With DFT-HSE06, we obtain for aluminum-site zirconium in sapphire (alumina) (charge 0, spin 1/2, about C1 symmetry, nucleus: Al with 6 O at 1.80 to 2.00 Å, 3.25 Å from the atom with the most spin) a ²⁷Al quadrupolar coupling constant of -4.50 MHz, a ηQ of 0.67, a Voronoi spin population of the atom of 0.006 electrons, a s contribution to the site's PAW-sphere spin magnetisation of 0.002 electrons, a site-projected net spin of p character (PAW sphere) of 0.001 electrons and a d contribution to the site's PAW-sphere spin magnetisation of 0.002 electrons. With DD-PBE0 on HSE06 geometries, we obtain for a nitrogen-on-aluminum antisite in wurtzite aluminum nitride [P6_3mc] (charge -3, spin 1/2, about C1 symmetry, nucleus: Al with 4 N at 1.81 to 1.90 Å, 2.89 Å from the atom with the most spin) (remark: the sign means little, as η is near 1) a ²⁷Al quadrupolar coupling constant of 4.38 MHz.